Computed values

bare TiO₂ anatase (001), etch step Cl2(g) → Cl (on 1 O and 1 Ti) + Cl (on 1 Ti), with the surface's Ti-O parted (Cl2 breaking its Cl-Cl bond), lateral cell area of 1.28 nm² by r²SCAN+rVV10 (remark: the saddle covers only a later part of the step; the surface is metastable, as it has a lower form) -> Cl-Cl distance at the transition state (a bond that the reaction breaks) 2.45 Å, lower bound on the transition state's imaginary frequency 63 cm-1